Compound & Symmetry & Method & Incompressibility [GPa] \\
\hline
AlGaInP3 & Cm, no. 8 & DFT-PBE & 72 \\